Computed values

According to G₀W₀@r2SCAN, zircon-type BVO (start: r²SCAN) has a minimum direct G0W0 band gap (r2SCAN starting point) of 4.07 eV and an energy difference between the lowest direct and fundamental quasiparticle gaps (G₀W₀, r²SCAN starting point) of 0.00 eV.